At the optB88-vdW//rev-vdW-DF2 level, the CH3CH2CCHCCHCH* fragmentation step giving CHCHCCHC* + C2H5* on a CoSi2(110) slab with an Co/Si mixed termination (remark: the same calculation in rev-vdW-DF2 missed its lab check) shows a forward activation barrier from the adsorbed reactant of 1.47 eV.
At the r²SCAN+rVV10 level, a Hf adatom on Cu(110) (remark: this method missed its lab check on metal adatoms; one such structure, met by chance) shows an adsorption energy from the free atom, once it has entered or rearranged the surface of -6.148 eV.
At the RPBE//rev-vdW-DF2 level, the reaction MoHCp(CO)3* → MoH(cyclo[CCHCHCHCH])(CO)3* + H* on Mo(110) precovered with 11.4 H per nm² (periodic surface cell of 1.75 square nanometres) (remark: the barrier may be far too high, as the path may not begin at the reactant's lowest pose) shows a transition-state level on the energy profile, with the gas-phase reactant as zero of 0.08 eV.
At the r²SCAN+rVV10 level, the etch step (*Ge)3GeCl + Cl2(g) → (*Ge)2GeCl2 + *GeCl (Cl2 breaking the Ge-Ge back bond) on H-terminated Ge(111) (one H per surface Ge atom) (lateral cell size: 1.25 nm²) (remark: this method missed its lab check on barriers; a lower path may exist) shows an activation energy from the adsorbed state of 0.77 eV, a saddle-point energy relative to the separated-reactant asymptote of 0.50 eV and an overall energy barrier (largest rise from any state to a later one) of 0.77 eV.
According to DD-PBE0 on HSE06 geometries, Sc on Si's site next to interstitial C in 4H-SiC (space group P63mc) (4H polytype, charge 0, spin 1/2, on the quasi-cubic site of Si, about Cs symmetry, nucleus: C with 4 Si at 1.87 to 1.89 Å, 3.01 Å from the atom with the most spin, mean of 2 alike) has an isotropic ¹³C hyperfine coupling constant of 14.8 MHz, an anisotropic ¹³C HFC A_aniso (A∥ = A_iso + 2A_aniso) of 1.97 MHz and a N↑ − N↓ in the atom's Voronoi cell of 0.019 electrons.
At the BEEF-vdW on rescaled rev-vdW-DF2 geometries level, substitutional Zn at the Si site 5.0 Å below the Si/Ti-terminated TiSi(210) surface (cell axes ordered b < c < a) (remark: the same calculation in rev-vdW-DF2 missed its lab check on pure metals) shows a formation energy of substitutional Zn on the Si site (referenced to the elemental solids) of 1.28 eV.
According to r²SCAN, substitutionally Se-doped InAlP2 (P-4m2, 1.56% of P sites, 3.4×10²⁰ cm⁻³) (ordered alloy, periodic array of neutral dopants, at the undoped r2SCAN lattice, site symmetry mm2) (remark: not checked against measurements) has an average first-shell distance around selenium of 2.625 Å, a smallest first-neighbour distance around selenium of 2.528 Å, a longest Se nearest-neighbor bond length of 2.723 Å, a deviation of the selenium position from the ideal site of 0.01 Å and an average first-nearest-neighbor (1NN) distance at the host site prior to substitution of 2.463 Å.
According to r²SCAN, a Ga atom (bonded to 4 O at 1.84 to 1.87 Å) in amorphous ternary oxide containing indium and gallium in a mole ratio of 1 to 2 (defect-free, melt-quenched sample 7) (remark: such values missed their lab check; a learned potential made the glass) has a ⁷¹Ga C_Q of 12.6 MHz and an EFG asymmetry parameter η of 0.72.